First-principles data

| crystal | symmetry | case | experiment | method | result |
|---|---|---|---|---|---|
| Sn2GePb | P3m1 | - | - | DFT (PBE) | average DOS within approximately ±0.2 eV of the Fermi level 0.157 states/eV per atom |
| tetragonal CrB | I41/amd | +6.75% [110]/[001] shear strain | unstrained CrB (orthorhombic, Bf type, Cmcm): band gap = 0 eV (metallic, no gap) | DFT-LDA | theoretical band-gap energy 0.00 eV |